DFT results

## gas-phase proton-transfer reaction TaH(CH3)3Cl + H2 → TaH2(CH3)3 + HCl
ωB97M-V//ωB97X-D3(BJ) results
remark: this method missed its lab check on transition metals' reaction enthalpies
enthalpy change of the reaction at 298 K: 164.5 kJ mol⁻¹
ΔG_rxn (100 °C, 1 bar): 149.4 kJ mol⁻¹
ΔG_rxn (200 °C, 1 bar): 145.8 kJ mol⁻¹
ΔG_rxn (300 °C, 1 bar): 142.3 kJ mol⁻¹
ΔG_rxn (400 °C, 1 bar): 139.0 kJ mol⁻¹

## gas-phase proton-transfer reaction SiCl4 + HBr → SiBrCl3 + HCl
ωB97M-V//ωB97X-D3(BJ) results
enthalpy change of the reaction at 298 K: 7.7 kJ mol⁻¹
ΔG_rxn (100 °C, 1 bar): 3.6 kJ mol⁻¹
ΔG_rxn (200 °C, 1 bar): 2.6 kJ mol⁻¹
ΔG_rxn (300 °C, 1 bar): 1.6 kJ mol⁻¹
ΔG_rxn (400 °C, 1 bar): 0.6 kJ mol⁻¹

## gas-phase reaction HfCpCl3 + Si(OH)(NH2)3 → Hf(OSi(NH2)3)CpCl2 + HCl, second reactant: a molecular model of a silanol on nitride; surface modeled: silicon nitride
ωB97M-V//ωB97X-D3(BJ) results
remark: not checked against measurements; the new group bends back onto the metal, which a surface may not allow
enthalpy change of the reaction at 298 K: -21.4 kJ mol⁻¹
ΔG_rxn (100 °C, 1 bar): 4.2 kJ mol⁻¹
ΔG_rxn (200 °C, 1 bar): 11.6 kJ mol⁻¹
ΔG_rxn (300 °C, 1 bar): 18.9 kJ mol⁻¹
ΔG_rxn (400 °C, 1 bar): 26.4 kJ mol⁻¹

## gas-phase ligand-exchange reaction WHBr4 + SiH4 → WH2Br3 + SiH3Br
r²SCAN-D4//ωB97X-D3(BJ) results
remark: not checked against measurements; strong spin-orbit coupling is left out
enthalpy change of the reaction at 298 K: 7.5 kJ mol⁻¹

## gas-phase ligand exchange MoO2I2 + (CH3)3CNH2 → MoO2((CH3)3CNH)I + HI
PBE0-D3(BJ)//ωB97X-D3(BJ) results
remark: the same calculation in ωB97M-V missed its lab check on transition metals' reaction enthalpies
enthalpy change of the reaction at 298 K: 18.0 kJ mol⁻¹

## gas-phase ligand exchange Pt(acac)2 + AlI3 → Pt(acac)I + Al(acac)I2, acac: acetylacetonate
PBE0-D3(BJ)//ωB97X-D3(BJ) results
remark: not checked against measurements
enthalpy change of the reaction at 298 K: -55.0 kJ mol⁻¹

## the gas-phase ligand exchange CuCl + GeH4 → CuH + GeH3Cl
r²SCAN-D4//ωB97X-D3(BJ) results
remark: not checked against measurements
enthalpy change of the reaction at 298 K: 46.2 kJ mol⁻¹

## gas-phase reaction Ta(N(CH3)2)5 + H2O2 → Ta(N(CH3)2)4(OOH) + HN(CH3)2
ωB97M-V//ωB97X-D3(BJ) results
remark: this method missed its lab check on transition metals' reaction enthalpies
enthalpy change of the reaction at 298 K: -73.1 kJ mol⁻¹
ΔG_rxn (100 °C, 1 bar): -79.4 kJ mol⁻¹
ΔG_rxn (200 °C, 1 bar): -80.8 kJ mol⁻¹
ΔG_rxn (300 °C, 1 bar): -82.1 kJ mol⁻¹
ΔG_rxn (400 °C, 1 bar): -83.4 kJ mol⁻¹